Calculated properties

Q: What does r2SCAN+rVV10 give for Ba2PdBi6 intermetallic (P-3m1)?
A: The L* value is 84, the color coordinate a* is 0.00, the b* coordinate in CIELAB colour space is 6 and the C*ab is 6.

Task: estimate the r2SCAN result for WRh5 intermetallic (Amm2).
Answer: L* value 87, color coordinate a* -1, b* coordinate in CIELAB colour space 2 and C*ab 2

Task: estimate the r2SCAN result for CaCu3Ga2 intermetallic (P6/mmm).
Answer: L* value 79, color coordinate a* 2, b* coordinate in CIELAB colour space 0.00 and C*ab 2

Task: estimate the r2SCAN result for La2CuGa3 intermetallic (Fmmm).
Answer: L* value 73, color coordinate a* -2, b* coordinate in CIELAB colour space 0.00 and C*ab 2

Task: estimate the r2SCAN result for MgGaSn intermetallic (P-1).
Answer: L* value 89, color coordinate a* -1, b* coordinate in CIELAB colour space 5 and C*ab 5

Task: estimate the r2SCAN result for Sr3Pd4Sn2As2 (strontium palladium tin arsenide) (P-3m1).
Answer: L* value 70, color coordinate a* 10, b* coordinate in CIELAB colour space -1 and C*ab 10

Q: What does r2SCAN give for Sr2Rh3ZnGa4 (P-4m2)?
A: The L* value is 79, the color coordinate a* is 4, the b* coordinate in CIELAB colour space is -2 and the C*ab is 5.

Task: estimate the r2SCAN result for Ho2MgGe2 (holmium magnesium germanide) (P4/mbm).
Answer: L* value 75, color coordinate a* -2, b* coordinate in CIELAB colour space 1 and C*ab 2

Q: What does r2SCAN give for Ag5Zn2Sn intermetallic (I4/mmm)?
A: The L* value is 88, the color coordinate a* is 5, the b* coordinate in CIELAB colour space is 5 and the C*ab is 7.

Task: estimate the r2SCAN result for Pd5Zn intermetallic (R32).
Answer: L* value 82, color coordinate a* 1, b* coordinate in CIELAB colour space 3 and C*ab 3

Task: estimate the r2SCAN result for CaPt3P (P4mm).
Answer: L* value 81, color coordinate a* 3, b* coordinate in CIELAB colour space 2 and C*ab 3

Task: estimate the r2SCAN result for Ti3AuO (titanium gold oxide) (Pm-3m).
Answer: L* value 80, color coordinate a* -9, b* coordinate in CIELAB colour space 6 and C*ab 11

Q: What does r2SCAN give for Ca4CuAl3 intermetallic (Pmm2)?
A: The L* value is 81, the color coordinate a* is 3, the b* coordinate in CIELAB colour space is 0.00 and the C*ab is 3.

Task: estimate the r2SCAN result for SrIr2SiAs (I4mm).
Answer: L* value 72, color coordinate a* 3, b* coordinate in CIELAB colour space 6 and C*ab 7

Q: What does r2SCAN give for La2Ag3AuGa4 intermetallic (P-4m2)?
A: The L* value is 80, the color coordinate a* is -1, the b* coordinate in CIELAB colour space is 11 and the C*ab is 11.

Task: estimate the r2SCAN result for YSc3S4 (yttrium scandium sulfide) (Cmmm).
Answer: L* value 85, color coordinate a* -3, b* coordinate in CIELAB colour space 44 and C*ab 44

Task: estimate the r2SCAN result for Ti2TaNi2Al5 (P4/mbm).
Answer: L* value 78, color coordinate a* 0.00, b* coordinate in CIELAB colour space 10 and C*ab 10

Q: What does r2SCAN give for CaRhAs2 (calcium rhodium arsenide) (I4/mmm)?
A: The L* value is 76, the color coordinate a* is -1, the b* coordinate in CIELAB colour space is -1 and the C*ab is 2.

Task: estimate the r2SCAN result for CrMnPd4Ga2 intermetallic (P4/mmm).
Answer: L* value 80, color coordinate a* -3, b* coordinate in CIELAB colour space 6 and C*ab 7

Q: What does r2SCAN give for NiRhZnGe (nickel rhodium zinc germanide) (I-4m2)?
A: The L* value is 76, the color coordinate a* is 1, the b* coordinate in CIELAB colour space is -3 and the C*ab is 3.

Q: What does r2SCAN give for BaAg3Au2 intermetallic (P6/mmm)?
A: The L* value is 84, the color coordinate a* is -1, the b* coordinate in CIELAB colour space is 7 and the C*ab is 7.

Q: What does r2SCAN give for Pt8In2Sb (platinum indium antimonide) (P4/mmm)?
A: The L* value is 85, the color coordinate a* is 1, the b* coordinate in CIELAB colour space is 1 and the C*ab is 2.

Task: estimate the r2SCAN result for PdPtSb (Pnma).
Answer: L* value 76, color coordinate a* 0.00, b* coordinate in CIELAB colour space 4 and C*ab 4

Q: What does r2SCAN give for ZrCo4Si2 (zirconium cobalt silicide) (P4_2/mnm)?
A: The L* value is 82, the color coordinate a* is -4, the b* coordinate in CIELAB colour space is 8 and the C*ab is 9.